Computed values

gaseous GaClBr, name: bromochlorogallium / binary-encounter-Bethe (BEB) theory on Hartree-Fock orbitals with an ωB97M-V threshold (remark: this method missed its lab check) / peak total electron-impact ionisation cross-section: 9.91 Å²